DFT results

According to transition-state theory on ωB97M-V//r²SCAN+rVV10, the reaction OH* + MeSH → SMe* + H2O (MeSH = methanethiol) on amorphous HfO2 with 6.7 OH per nm² (1.19 nm² cell, gas at 10 Pa) (remark: not checked against measurements; one patch of a glass that a learned potential made; the product isn't quite the equation's; with estimated vibrations) has an Ea for desorption of the gaseous product (Arrhenius, 250 °C) of 0.45 eV and a decadic logarithm of the rate constant for release of the gaseous product from the surface in s⁻¹ at 250 °C of 12.6.
According to transition-state theory on ωB97M-V//r²SCAN+rVV10, the reaction O-H* + TiI4 → O-TiI3* + HI on amorphous SiO2 with 4.1 OH per nm² (1.45 nm² cell, gas at 10 Pa) (remark: not checked against measurements; one patch of a glass that a learned potential made; the slab has a lower form) has an Ea for desorption of the gaseous product (Arrhenius, 250 °C) of 0.17 eV and a decadic logarithm of the rate constant for release of the gaseous product from the surface in s⁻¹ at 250 °C of 12.7.
According to transition-state theory on r²SCAN+rVV10, the reaction N-H* + Ru(dmpd)2 → N-Ru(dmpd)* + Hdmpd (Ru(dmpd)2 = bis(2,4-dimethylpentadienyl)ruthenium) on amorphous Si3N4 film surface with NH2 and NH site densities of 4.3 and 4.3 nm⁻², respectively (1.16 nm² periodic slab, gas held at 10 Pa) (remark: not checked against measurements; its edge-sharing tetrahedra may be unusually reactive; one patch of a glass that a learned potential made; the slab has a lower form) has an Ea for desorption of the gaseous product (Arrhenius, 250 °C) of 1.36 eV, a base-10 logarithm of the Arrhenius A factor for release of the gaseous product from the surface, in s⁻¹, at 250 °C of 20.3 and a decadic logarithm of the rate constant for release of the gaseous product from the surface in s⁻¹ at 250 °C of 7.2.
According to transition-state theory on ωB97M-V//r²SCAN+rVV10, the reaction O-H* + B2H6 → O-B2H5* + H2 on OH-terminated amorphous Al2O3 (7.2 OH nm⁻²) (1.11 nm² periodic slab, gas held at 10 Pa) (remark: not checked against measurements; one patch of a glass that a learned potential made; other bonds change too; the slab has a lower form) has an Ea for desorption of the gaseous product (Arrhenius, 250 °C) of 0.04 eV and a decadic logarithm of the rate constant for release of the gaseous product from the surface in s⁻¹ at 250 °C of 12.7.
According to transition-state theory on r²SCAN+rVV10, the reaction C6H9* + H2O → hexyne + OH* at a full inhibitor layer of 3-hexyne (bound by hexyne → C6H9* + ½ H2; 2.7 per nm²) on clean Cu(111) surface (1.48 nm² periodic slab, gas held at 10 Pa) (remark: this method missed its lab check on layers' densities and losses) has an Ea for desorption of the gaseous product (Arrhenius, 250 °C) of 1.68 eV, a base-10 logarithm of the Arrhenius A factor for release of the gaseous product from the surface, in s⁻¹, at 250 °C of 19.5 and a decadic logarithm of the rate constant for release of the gaseous product from the surface in s⁻¹ at 250 °C of 3.3.
According to transition-state theory on r²SCAN+rVV10, the reaction O-H* + HfI4 → O-HfI3* + HI on hydroxylated monoclinic ZrO2(-111), with 4.5 bridging OH per nm² (1.33 nm² cell, gas at 10 Pa) (remark: not checked against measurements; other bonds change too) has an Ea for desorption of the gaseous product (Arrhenius, 250 °C) of 0.51 eV, a base-10 logarithm of the Arrhenius A factor for release of the gaseous product from the surface, in s⁻¹, at 250 °C of 15.2 and a decadic logarithm of the rate constant for release of the gaseous product from the surface in s⁻¹ at 250 °C of 10.3.
At the transition-state theory on optB88-vdW//r²SCAN+rVV10 level, the reaction C4H12NOSi* + H* → C4H13NOSi at a full inhibitor layer of bis(dimethylamino)dimethylsilane (bound by SiMe2(NMe2)2 + H* → SiC4H12N* + C2H7N; 1.4 per nm²) on Cu2O(100) with a bridging OH density of 5.6 nm⁻², as a model of the native oxide on Cu (1.43 nm² surface unit cell) (remark: r2SCAN+rVV10 missed its lab check on layers' densities and losses; its electronic state is in doubt) shows an Ea for desorption of the gaseous product (Arrhenius, 250 °C) of 1.51 eV and a decadic logarithm of the rate constant for release of the gaseous product from the surface in s⁻¹ at 250 °C of 5.2.
At the transition-state theory on r²SCAN+rVV10 level, the reaction [C6H6N]* + Mo(PhEt)2 → [C6H6N]Mo(PhEt)* + PhEt (Mo(PhEt)2 = bis(ethylbenzene)molybdenum) at a full inhibitor layer of aniline (bound by aniline → C6H6N* + ½ H2; 4.5 per nm²), less one molecule per cell, on clean TiN(100) surface (1.78 nm² periodic slab, gas held at 10 Pa) (remark: not checked against measurements; with estimated vibrations) shows an Ea for desorption of the gaseous product (Arrhenius, 250 °C) of 0.69 eV, a base-10 logarithm of the Arrhenius A factor for release of the gaseous product from the surface, in s⁻¹, at 250 °C of 16.2 and a decadic logarithm of the rate constant for release of the gaseous product from the surface in s⁻¹ at 250 °C of 9.5.
According to transition-state theory on r²SCAN+rVV10, the reaction [C2H5O]* + MoCl5 → Cl* + [C2H5O]MoCl4 at a full inhibitor layer of ethanol (bound by EtOH + OH* → C2H5O* + H2O; 4.7 per nm²) on OH-terminated amorphous Ta2O5 (4.7 OH nm⁻²) (1.27 nm² periodic slab, gas held at 10 Pa) (remark: not checked against measurements; in the adsorbed product the ligand only bridges to the surface; one patch of a glass that a learned potential made; the slab has a lower form; with estimated vibrations) has an Ea for desorption of the gaseous product (Arrhenius, 400 °C) of 0.97 eV, a base-10 logarithm of the Arrhenius A factor for release of the gaseous product from the surface, in s⁻¹, at 400 °C of 18.4 and a decadic logarithm of the rate constant for release of the gaseous product from the surface in s⁻¹ at 400 °C of 11.2.